Computed values

Compound & Case & Method & Remark & Defect level (+1/0) above the valence band edge of monolayer WSe2 [eV] \\
\hline
O vacancy near the interface of a-HfO2 on ML WSe2 & 1.5 Å into the amorphous HfO2 from interface 2, at a site bonded to 3 Hf & HISS & one site in one model; one charge is only metastable; the same calculation in HSE06 missed its lab check & 1.96 \\